Computed values

crystal	symmetry	case	theory	average outward displacement of the defect's nearest neighbors [Å]	maximum atomic displacement in the host lattice [Å]
Cd5Se2Te3	Cm	neutral Te vacancy (site 2 of 3), 30-atom cell	PBE	-0.134	0.863
Mg₂SnS₃	Immm	neutral vacant sulfur site (site 2 of 2), calculated in a cell of 30 atoms	r²SCAN	-0.078	0.462
A15 trichromium silicide	-	neutral silicon-on-chromium antisite, calculated in a cell of 32 atoms	PBEsol	0.006	0.022
Ge₂Si	P3m1	neutral vacant silicon site (site 2 of 2), +4.5% biaxial strain in the (0001) plane (cubic {111}), 24-atom supercell	PBEsol	-0.158	0.641
GaBAsSb	R3m	neutral vacant antimony site, calculated in a cell of 28 atoms	PBEsol	0.145	0.737
ThTiB₄	Cmmm	neutral vacant titanium site, calculated in a cell of 24 atoms	r²SCAN	0.037	0.149
In2CO	P3m1	neutral C vacancy, 36-atom cell	PBE	0.059	0.272
LiAlBr4	Cmmm	neutral Li vacancy, 48-atom cell	PBEsol	-0.052	0.124
Nb3Rh	Pm-3n	neutral Rh vacancy, 32-atom cell	PBEsol	-0.004	0.017
Al4Se3S	Cm	neutral Al-on-S antisite, 32-atom cell	r2SCAN+D3(BJ)	0.378	0.541
Ca₃PbF₈	P4/mmm	neutral vacant calcium site (site 2 of 2), calculated in a cell of 24 atoms	PBE	0.183	0.652
ordered Cd₀.₄Zn₀.₆S₀.₈Se₀.₂	Cm	neutral vacant zinc site (site 3 of 3), calculated in a cell of 30 atoms	PBE	0.098	0.146
ordered Ta₀.₂₅Nb₀.₇₅N	Pmm2	neutral vacant tantalum site, calculated in a cell of 32 atoms	r²SCAN	0.095	0.130
In₂AlNAs₂	Imm2	neutral vacant nitrogen site, calculated in a cell of 30 atoms	r²SCAN	0.245	0.886
GaAl₆PAs₆	P1	neutral vacant aluminum site (site 6 of 6), calculated in a cell of 28 atoms	PBEsol	-0.191	0.277
GeSi₂	P3m1	neutral silicon-on-germanium antisite (site 2 of 4), calculated in a cell of 36 atoms	PBEsol	-0.039	0.041